Computed values

Li24Hf12AsN23 (R3) was studied in r²SCAN, where its density equals 7.31 g/cm³, its energy above competing phases equals 67 meV/atom and its cohesive energy equals 5.08 eV/atom.